Formula; Space group; Theory; Result
Fe2Ge; I4/mmm; MACE-MPA-0 (machine-learned potential); minimum optical phonon frequency ω_min at the Γ point (imaginary modes negative) 195.0 cm-1
La₄FeRuRh₂Ge₈; Cm, No. 8; LAK; near-Fermi-level density of states (DOS, window half-width ≈ 0.4 eV) 0.378 states/eV per atom